Simulation summary

α-cristobalite SiO2(101) surface with 4.9 single silanol groups per nm², band of the O-H stretch of weakly hydrogen-bonded OH bonded to Si (the higher in wavenumber of 2 such; 2 modes per cell) at the reacting site before the step O-H* + Si(nPr)Cl3 → O-SiCl3* + C3H8, lateral cell size 1.6 nm²
functional: PBEsol
mean bond length ⟨r⟩ of the stretching bonds: 0.979 Å

bare molybdenum (110) substrate, band of the C-H stretch of CH bonded to two C and Mo (the higher in wavenumber of 2 such; 2 modes per cell) at the reacting site after the step aniline → NHPh* + H* (aniline dissociates at a bond to H), lateral cell size 1.1 nm²
functional: rev-vdW-DF2
remark: the product may have lower forms
mean bond length ⟨r⟩ of the stretching bonds: 1.094 Å

hydroxylated (0001) surface of α-Al2O3 at a bridging OH coverage of 15.3 nm⁻², band of the Hf-Cl stretch of Cl bonded to Hf (one mode per cell) at the reacting site before the step O-H* + (O)2HfCl2* → (O)3HfCl* + HCl (earlier: HfCl4 binds at O-H and loses Cl as HCl, then the grafted group loses Cl as HCl to another O-H), lateral cell size 1.4 nm²
functional: r2SCAN+rVV10
mean bond length ⟨r⟩ of the stretching bonds: 2.408 Å
bond-projected interatomic force constant in Cartesian coordinates: 10.0 eV/Å²

AlN(10-10), with one NH2 on each top Al and one H on each top N, band of the Hf-N stretch of NH bonded to Al and Hf (one mode per cell) at the reacting site after the step N-H* + N-Hf(NH2)3* → (N)2Hf(NH2)2* + NH3 (earlier: HfCl4 binds at N-H and loses Cl as HCl, then NH3 replaces the grafted group's Cl with NH2, releasing HCl (three times)), 0.9 nm² cell
functional: PBEsol
remark: the product may have lower forms
mean bond length ⟨r⟩ of the stretching bonds: 2.051 Å

Ge(100)-2×1 saturated with one OH and one H per dimer (OH groups aligned on one side of the row), band of the symmetric N-C stretch of CH3 bonded to N (3 modes per cell) at the reacting site after the step O-H* + Hf(NMe2)4 → O-Hf(NMe2)3* + HNMe2, lateral cell size 1.3 nm²
functional: r2SCAN+rVV10
remark: the product may have lower forms
mean bond length ⟨r⟩ of the stretching bonds: 1.452 Å
bond-projected interatomic force constant in Cartesian coordinates: 20.2 eV/Å²
band composition (share of the assigned motion): 73 %

β-Si3N4(10-10) surface terminated with 4.5 NH2 and 4.5 NH per nm², band of the N-H stretch of hydrogen-bonded NH bonded to two Si (one mode per cell) at the reacting site after the step N-H* + SiMe3(NMe2) → N-SiMe3* + HNMe2, lateral cell size 1.3 nm²
functional: HSE06-D3(BJ)
remark: the product may have lower forms
mean bond length ⟨r⟩ of the stretching bonds: 1.022 Å

a-InGaZnO4 surface at a coverage of 6.9 OH/nm², band of the antisymmetric Mo-O stretch of O bonded to Mo (one mode per cell) at the reacting site before the step O-MoO2Cl* + H2O → O-MoO2(OH)* + HCl (earlier: MoO2Cl2 binds at O-H and loses Cl as HCl), lateral cell size 1.2 nm²
functional: rev-vdW-DF2
remark: one small patch, and a learned potential made the glass
mean bond length ⟨r⟩ of the stretching bonds: 1.720 Å

hydroxyl-terminated monoclinic HfO2(-111) with 2.3 terminal and 2.3 bridged OH per nm², band of the antisymmetric Ga-C stretch of CH2 bonded to C and Ga (one mode per cell) at the reacting site after the step O-H* + GaEt3 → O-GaEt2* + C2H6, lateral cell size 1.3 nm²
functional: PBEsol
remark: the product may have lower forms
mean bond length ⟨r⟩ of the stretching bonds: 1.970 Å

bare Ru(0001), band of the antisymmetric Ti-N stretch of N bonded to two C, Ru and Ti (mixed with the skeletal bend at N bonded to two C, Ru and Ti; one mode per cell) at the reacting site after the step Ti(NMe2)4 → Ti(NMe2)3* + NMe2*, 1.0 nm² cell
functional: PBEsol
remark: the product may have lower forms
mean bond length ⟨r⟩ of the stretching bonds: 2.036 Å

otherwise H-covered Si(001)-2×1, band of the antisymmetric Si-H stretch of SiH3 bonded to Si (2 modes per cell) at the reacting site after the step SiH3CH3(g) → SiH3* + CH3* (at the two atoms of one dimer (bare Si and bare Si)), 2.4 nm² cell
functional: r2SCAN+rVV10
remark: the product may have lower forms
mean bond length ⟨r⟩ of the stretching bonds: 1.486 Å
bond-projected interatomic force constant in Cartesian coordinates: 16.5 eV/Å²

bare (-111) surface of monoclinic ZrO2, band of the antisymmetric C-H stretch of CH3 bonded to N (the lower in wavenumber of 2 such; one mode per cell) at the reacting site after the step SiMe3(NMe2) → SiMe3* + NMe2*, lateral cell size 1.3 nm²
functional: rev-vdW-DF2
remark: the product may have lower forms
mean bond length ⟨r⟩ of the stretching bonds: 1.108 Å

bare Rh(111), band of the symmetric C-H stretch of CH3 bonded to C (the lower in wavenumber of 2 such; one mode per cell) at the reacting site after the step ZnEt2 → ZnEt* + Et*, 1.0 nm² cell
functional: rev-vdW-DF2
remark: the product may have lower forms
mean bond length ⟨r⟩ of the stretching bonds: 1.109 Å